First-principles data

We ran PBEsol on CrNi₂ (space group Cmcm, no. 63) and found that its cell volume per atom is 10.5 Å^3/atom.
When Zn₈SeTe₇ (space group P3m1, no. 156) ((101̄0)-plane biaxial strain: -3%) is calculated with PET-OMAD-S (machine-learned potential), the cell volume per atom is 26.4 Å^3/atom.